First-principles data

dissociative ionization of gaseous AlF(NH2) to AlF⁺ + NH2 + 2e⁻ by electron impact; CCSD(T)//ωB97X-D3(BJ) (remark: not checked against measurements); thermochemical onset at 0 K: 12.00 eV
gas-phase ion-pair dissociation e⁻ + LaHCl2 → LaHCl⁺ + Cl⁻ + e⁻; ωB97M-V//ωB97X-D3(BJ) (remark: not checked against measurements); thermochemical onset at 0 K: 7.54 eV
breakup of a free W(NH2) molecule into atomic tungsten and NH2⁻ on electron capture; PBE0-D3(BJ)//ωB97X-D3(BJ) (remark: not checked against measurements; includes a large, rough spin-orbit shift; a ground state's spin is unsure); thermochemical onset at 0 K: 2.92 eV
the gas-phase ion-pair formation e⁻ + Mo(MeCp)(CO) → Mo(MeCp)⁻ + CO⁺ + e⁻; r²SCAN-D4//ωB97X-D3(BJ) (remark: not checked against measurements; a ground state's spin is unsure); thermochemical onset at 0 K: 15.25 eV